Calculated properties

[RPBE + harmonic transition-state theory on rescaled rev-vdW-DF2 geometries and vibrations] O out-diffusion at the Si/Ti-terminated TiSi(210) surface, axes b < c < a, the most weakly bound atom of an adsorbed layer of 10.3 O atoms/nm² (10 per cell), with the others left on the surface, from its most stable site up to 2.15 Å deep to that on the surface (remark: not checked against measurements): log10 k (k in s⁻¹) at 200 °C = 4.8, log10 k (k in s⁻¹) at 300 °C = 6.3, log10 k (k in s⁻¹) at 400 °C = 7.3